| Crystal | Symmetry | Case | Method | Remark | net magnetic moment μ [μB/atom] |
|---|---|---|---|---|---|
| CoLiCs2F6 | R-3m | -1% isotropic strain within the (0001) plane | GGA-PBEsol | - | 0.40 |
| VSi5C5Sn | Cm | - | GGA-PBEsol | - | 0.04 |
| VCrAs2Cl2 | P-6m2 | uniaxial strain ∥ [11-20]: +1% | rev-vdW-DF2 | doubtful | 0.07 |
| Sn4VBa5O15 | Cmmm | - | r²SCAN | - | 0.04 |
| Al2CoNi | R3m | - | r²SCAN | - | 0.48 |
| NbVO4 | Cmmm | - | r²SCAN | - | 0.32 |
| Pd2NiFe9 | P4/mmm | - | GGA-PBEsol | - | 2.13 |
| Pt2Pd2GeNi | Pmmm | - | LDA | - | 0.13 |
| Cu3Co2 | R-3m | - | LAK | - | 0.73 |
| ordered VSSe0.5Te0.5 | P3m1 | - | PBE+D3(BJ) | - | 0.23 |
| Ni3PdCo2Ru2 | Pmm2 | - | GGA-PBEsol | doubtful | 0.65 |
| WReS4 | P-6m2 | at 6 GPa | optB88-vdW | - | 0.00 |
| VSSe | - | sheet, on the lattice of MoSSe | WC | - | 0.30 |
| chromium antimonide | P63/mmc | in the unit cell of CrAs | GGA-PBEsol | - | 0.95 |
| NiZn2O3 | P-3m1 | -3% biaxial strain in (0001), no Poisson relaxation | r2SCAN+rVV10 | - | 0.00 |
| Sn2VS6 | P-3m1 | uniaxial strain ∥ [11-20]: -3%, transverse dimensions constant | LDA | - | 0.11 |